Calculated properties

crystal  symmetry  case  theory  remark  result
monoclinic HfO2  P21/c  Zr on Hf's site next to interstitial O, charge +2  r²SCAN  such values missed their lab check  initial-state O 1s binding-energy shift from the perfect crystal (one atom 3.8 Å from the defect's centre) 0.49 eV; initial-state O 1s binding-energy shift from the perfect crystal (one atom 4.0 Å from the defect's centre) 0.60 eV; initial-state O 1s binding-energy shift from the perfect crystal (one atom 4.6 Å from the defect's centre) 0.65 eV
HfZrO4  Pc  S on O's site, polar orthorhombic phase, Hf and Zr in alternate (001) planes, charge 0, on the O site with 2 Hf at 2.04 to 2.14 Å and 1 Zr at 2.17 Å  r²SCAN  such values missed their lab check  initial-state O 1s binding-energy shift from the perfect crystal (one atom 3.1 Å from the defect's centre, the higher in value of 2 sorts there) 0.11 eV; initial-state O 1s binding-energy shift from the perfect crystal (mean over 2 atoms 3.2 Å from the defect's centre) 0.01 eV; initial-state O 1s binding-energy shift from the perfect crystal (one atom 3.9 Å from the defect's centre) 0.14 eV; initial-state O 1s binding-energy shift from the perfect crystal (one atom 4.1 Å from the defect's centre) 0.15 eV; initial-state O 1s binding-energy shift from the perfect crystal (one atom 4.2 Å from the defect's centre) 0.21 eV; initial-state O 1s binding-energy shift from the perfect crystal (one atom 4.3 Å from the defect's centre) 0.16 eV
monoclinic ZrO2  P21/c  Mg on Zr's site next to a vacancy of O, charge 0, on the O site with 3 Zr at 2.05 to 2.16 Å  r²SCAN  such values missed their lab check  initial-state O 1s binding-energy shift from the perfect crystal (one atom 5.2 Å from the defect's centre) 0.39 eV
monoclinic InGaZnO$_4$  #10  F–F complex (F$_\text{i}$–F$_\text{i}$), defect of net charge 0 at the O position 1.89–1.90 Å from 2 Ga atoms and 1.99–2.34 Å from 2 Zn atoms, row-wise Ga/Zn order  r²SCAN  such values missed their lab check  initial-state O 1s binding-energy shift from the perfect crystal (one atom 1.6 Å from the defect's centre) 1.61 eV; initial-state O 1s binding-energy shift from the perfect crystal (one atom 2.6 Å from the defect's centre) -0.01 eV; initial-state O 1s binding-energy shift from the perfect crystal (one atom 2.9 Å from the defect's centre) 1.80 eV; initial-state O 1s binding-energy shift from the perfect crystal (one atom 3.0 Å from the defect's centre) 0.18 eV; initial-state O 1s binding-energy shift from the perfect crystal (one atom 3.1 Å from the defect's centre, the lower in value of 2 sorts there) -0.13 eV; initial-state O 1s binding-energy shift from the perfect crystal (one atom 3.1 Å from the defect's centre, the higher in value of 2 sorts there) 0.07 eV